With r2SCAN meta-GGA, we obtain for Y3Zr3Rh9Si2 [P-62m, no. 189] a nearest neighbours (Rh–Si) of 2.41 Å, a nearest neighbours (Zr–Rh) of 2.67 Å and a nearest neighbours (Y–Si) of 2.97 Å.
Calculations on Sc2Ni3Ge4 [Cmce, no. 64] with r2SCAN meta-GGA yield a states at the Fermi level of 0.52 per eV per atom.
With r2SCAN meta-GGA, we obtain for B1 ZrC a states at the Fermi level of 0.13 per eV per atom.
With r²SCAN+rVV10, we obtain for SnN2F2 [Cm, no. 8] an energy above hull of 145 meV/atom, a cohesive energy of 4.31 eV/atom, a density of 3.21 g/cm³ and a formation energy with spin-orbit coupling of -1.335 eV/atom.